compound & symmetry & system & method & remark & result & measured \\
\hline
Cu$_3$Zn$_3$In & P2$_1$/m, No. 11 & - & r²SCAN & - & mean atomic volume 14 Å^3/atom & - \\
Zn$_2$InO$_4$ & P2/m, No. 10 & - & r²SCAN & - & calculated E$_{gap}$ 0.0 eV & - \\
Cs6MgGe6Si2 & Pa-3 & - & HSE06 & - & calculated E$_{gap}$ 2.1 eV & - \\
Au$_5$VO$_4$ & P-1, No. 2 & - & r²SCAN+U & - & mean atomic volume 16 Å^3/atom & - \\
V$_4$SbTe$_3$ & P6$_3$/mmc, No. 194 & - & r²SCAN+rVV10 & - & net magnetization 0.0 μB/atom & - \\
NaLaAu$_2$As$_2$ & Pnnm, No. 58 & (1 2 0) slab & r²SCAN+rVV10 & - & E$_{surf}$ 0.9 J/m2 & - \\
Mg$_2$MnRuN$_4$ & I-4, No. 82 & - & r²SCAN & - & volumetric mass density 4.38 g/cm³; formation energy ΔE$_{cp}$ relative to the most competing phases 226 meV/atom; E$_{coh}$ per atom 4.41 eV atom⁻¹; electronic DOS g(E$_F$) 0.04 per eV per atom & - \\
Mn3Fe9O16 & P2 & - & r²SCAN+U & - & calculated E$_g$ (direct) 0.98 eV & - \\
Al4O5 & P21/c & - & r²SCAN & - & mean atomic volume 10 Å^3/atom & - \\
CaAgBi & Pnma & - & r²SCAN+rVV10 & - & shear modulus G 25 GPa; tensile modulus 65 GPa & - \\
Pt$_3$Ge$_5$ & P2$_1$, No. 4 & - & r²SCAN & - & volumetric mass density 11.00 g/cm³; formation energy ΔE$_{cp}$ relative to the most competing phases 10 meV/atom; E$_{coh}$ per atom 4.93 eV atom⁻¹; electronic DOS g(E$_F$) 0.28 per eV per atom & - \\
CsFePO5 & P-1 & - & r²SCAN+U & - & mean atomic volume 17 Å^3/atom & - \\
NbOBr$_2$F & Imm2, No. 44 & (0 1 0) slab & r²SCAN+rVV10 & - & IP 7.4 eV & - \\
Pd$_2$InSi & P2$_1$/m, No. 11 & - & r²SCAN & - & volumetric mass density 8.62 g/cm³; E$_{coh}$ per atom 4.35 eV atom⁻¹; electronic DOS g(E$_F$) 0.274 per eV per atom & - \\
Y4O5 & C2 & - & r²SCAN & - & net magnetization 0.0 μB/atom & - \\
Zr2CO2 & P-3m1 & - & r²SCAN+rVV10 & - & volumetric mass density 6.30 g/cm³; formation energy ΔE$_{cp}$ relative to the most competing phases 136 meV/atom; E$_{coh}$ per atom 7.63 eV atom⁻¹ & - \\
NaFeAlH$_6$ & F-43m, No. 216 & (2 1 0) slab, without spin polarization & r²SCAN & - & IP 3.6 eV & - \\
MnAl$_2$Sn & P4/nmm, No. 129 & - & r²SCAN & - & mean atomic volume 18 Å^3/atom & - \\
LaMnFeCrN$_4$ & P2$_1$/c, No. 14 & - & r²SCAN & - & largest local moment 2.90 μ_B; saturation magnetisation μ_0M_s 0.00 T; spin polarization ratio at the Fermi energy (absolute value) 0.00 % & - \\
Fe5Co2Al7 & Cmmm & - & r²SCAN & - & largest local moment 2.06 μ_B; saturation magnetisation μ_0M_s 0.00 T; spin polarization ratio at the Fermi energy (absolute value) 0.00 % & - \\
BaMn$_2$As$_2$ & I4/mmm, No. 139 & (0 0 1) slab & r²SCAN & - & IP 1.4 eV & - \\
Cr$_2$Ga$_7$Ge & R-3m, No. 166 & - & r²SCAN & the magnetic order is undecided & net magnetization 0.0 μB/atom & - \\
LiGaTe$_2$ & Pna2$_1$, No. 33 & - & HSE06 & - & calculated E$_g$ (direct) 2.58 eV; calculated electronic band gap E$_g$ with SOC included 2.10 eV; volumetric mass density 4.56 g/cm³; formation energy ΔE$_{cp}$ relative to the most competing phases -33 meV/atom & LiGaTe2 (chalcopyrite, I-42d): band gap 2.31 eV \\
La2Fe2GaGe2Si & P1 & double counting: fixed, bands: r2scan, kelvin: 600 & r²SCAN+DMFT at 600 K with a fixed double counting & - & magnetic-ion PDOS normalized to the total DOS at the poorer DMFT gap edge (0 when the gap is absent or determined by a wide band) 0.00 % & - \\